{"formula": "MnP3O9", "sg": "P-1", "xc": "r²SCAN+U shifted to the HSE06 gap", "index of refraction at 20° to the b-axis for a wavelength of 589 nm": 1.63, "index of refraction at 589 nm along a principal axis tilted 15° from a": 1.69, "principal index of refraction at λ = 589 nm with vibration direction 32° from c": 1.75}
{"formula": "Hf2Se3S", "sg": "P-3m1", "xc": "r²SCAN+rVV10 shifted to the HSE06 gap", "real part of the refractive index at 589 nm with the electric field perpendicular to c": 4.08, "refractive index along the c axis at 589 nm": 3.27}
{"formula": "C10H18O4Pb", "sg": "P-1", "xc": "r²SCAN shifted to the HSE06 gap + SOC", "index of refraction at 589 nm along a principal axis tilted 35° from a": 1.67, "index of refraction at 40° to the b-axis for a wavelength of 589 nm": 1.67, "principal index of refraction at λ = 589 nm with vibration direction 40° from c": 1.71}
{"formula": "BaCuSi₂P₃", "sg": "P2₁/m", "xc": "r²SCAN shifted to the HSE06 gap", "index of refraction at 589 nm for light polarized perpendicular to the ab-plane": 3.15, "index of refraction for a-polarized light (589 nm)": 3.60, "refractive index at 589 nm for light polarized along b": 3.77}
{"formula": "LaTiSiO₅", "sg": "C2/c", "xc": "r²SCAN+U shifted to the HSE06 gap", "refractive index at 589 nm nearly normal to the bc plane": 1.91, "refractive index at 589 nm for light polarized along b": 1.96, "principal index of refraction at λ = 589 nm with vibration direction 10° from c": 1.99}
{"formula": "C₉H₂₀O₄S₂", "sg": "P-1", "xc": "r²SCAN+rVV10 shifted to the HSE06 gap", "index of refraction at 589 nm along a principal axis tilted 30° from a": 1.61, "refractive index n for 589 nm light polarised nearly perpendicular to (010)": 1.63, "principal index of refraction at λ = 589 nm with vibration direction 36° from c": 1.64}
{"formula": "TlCuMnS₂", "sg": "I-4m2", "xc": "r²SCAN shifted to the HSE06 gap", "real part of the refractive index at 589 nm with the electric field perpendicular to c": 3.37, "refractive index along the c axis at 589 nm": 3.15}
{"formula": "Na₃Y₂ScSe₆", "sg": "C2/m", "xc": "r²SCAN+rVV10 shifted to the HSE06 gap", "index of refraction at 589 nm for light polarized perpendicular to the ab-plane": 2.43, "refractive index at 589 nm for light polarized along b": 2.63, "index of refraction for a-polarized light (589 nm)": 2.63}